crystal	space group	theory	polycrystalline transverse sound velocity [km/s]	Debye temperature (elastic) [K]
hexagonal Ag₆SnSb	P-6m2, hexagonal	PBEsol	1.578	201.0
rhombohedral NaSrPb₃B₃N₆	R-3m, rhombohedral	HSE06	2.497	332.7
HfTi7Mo6	Pm	PET-MAD-S 1.6 (machine-learned potential)	1.936	256.9
monoclinic ordered Ba₀.₂Ca₀.₈Te₀.₂Se₀.₈	C2/m, monoclinic	PET-OMAD-S (machine-learned potential)	2.517	272.5
Nb2Cu3Al	P63/mmc	PBEsol	2.875	400.2
cubic TiMn₃Co₄	Im-3m, cubic	PET-OMat-S (machine-learned potential)	3.502	506.4
tetragonal NbNi₈	I4/mmm, tetragonal	PBEsol	3.149	471.8
triclinic ordered BaSbAs₀.₅P₁.₅	P1, triclinic	MACE-MPA-0 (machine-learned potential)	1.747	188.9
monoclinic Co₃NiCu₁₀	C2, monoclinic	EAM (force field)	2.550	374.8
monoclinic InGa₄P₃NSb	Cm, monoclinic	PET-OMat-S (machine-learned potential)	2.829	339.1
tetragonal HfZrCoSi₂	I-4m2, tetragonal	PBEsol	2.197	292.0
VSn2	P6222	r²SCAN	2.696	330.2
Co6Zn2CdSi3	Cmmm	r²SCAN	3.452	509.3
tetragonal Ba₂AgAuPb₁₂	I4/mmm, tetragonal	PET-OMAD-S (machine-learned potential)	0.832	87.99
monoclinic ordered Cs₂SnBr₀.₅Cl₁.₅I₂	C2/m, monoclinic	PET-OMAD-S+D3(BJ) (machine-learned potential)	1.097	108.0
triclinic Mg₅ZnGe₃O₁₂	P1, triclinic	rigid-ion Morse (force field)	2.837	400.3